Ge2LuMn2 (space group I4/mmm) | DFT (r2SCAN) | mean Bader basin volume (Lu) 15.5 Å³ | mean Bader basin volume (Mn) 13.7 Å³ | mean Bader basin volume (Ge) 21.6 Å³
KZnAs (space group P63/mmc) | hybrid DFT (HSE06) | theoretical least direct gap 1.24 eV | theoretical band gap with spin-orbit coupling 1.16 eV
Rb2B2P2O9 (space group P-1) | r²SCAN with spin–orbit coupling | r2SCAN gap with the coupling 6.45 eV
MoTa4 (space group I4/m) | DFT (r2SCAN) (remark: metallic, and in good metals electrons carry most of the heat) | electronic thermal conductivity by Wiedemann Franz at 300 K 37 W/(m K) | bulk over shear modulus 2.96 | longitudinal sound speed 4.46 km/s | transverse sound speed 2.15 km/s | mean sound speed 2.42 km/s | Debye temperature 277 K | minimum lattice thermal conductivity 0.72 W/(m K)
Ga2Se6Zn3 (space group R3) | DFT (r2SCAN) | elastic constant (C11) 78.0 GPa | elastic constant (C12) 30.7 GPa | elastic constant (C13) 23.0 GPa | elastic constant (C33) 108 GPa | elastic constant (C44) 23.8 GPa | elastic constant (C14) 0.1 GPa
NbRu3Ta4 (space group P4/mmm) | DFT (r2SCAN) | nearest neighbours (Ta–Nb) 2.75 Å | nearest neighbours (Ta–Ru) 2.75 Å
Ra2InO3Cl (space group P4/nmm) | DFT (r2SCAN) | electron density of states mass 0.34 m_e | effective density of conduction states at 300 K 4.9e+18 per cm³ | distance to the next conduction band 0.27 eV | hole mass 1.1 m_e | hole density of states mass 2.4 m_e | effective density of valence states at 300 K 9.4e+19 per cm³
CaIr2Si2 (space group P4/nmm) | DFT (r2SCAN) | nearest neighbours (Ir–Si) 2.41 Å | nearest neighbours (Ca–Ir) 3.14 Å
Ba2O7P2 (space group Amm2) | r²SCAN shifted to the HSE06 gap | refractive index at 589 nm (along a) 1.63 | refractive index at 589 nm (along b) 1.63 | refractive index at 589 nm (along c) 1.64
As2La6SSe3 (space group C2/m) | r²SCAN+rVV10 | colour CIELAB (L*) 49 | colour CIELAB (a*) -12 | colour CIELAB (b*) -12 | colour CIELAB (C*) 17
FeGaV6 (space group Pm-3) | DFT (r2SCAN) | log moment slope with log volume 4.67 | hydrostatic bulk modulus 174 GPa
V4O7F5 (space group P1) | r²SCAN+U | energy above hull 5 meV/atom | density 3.47 g/cm³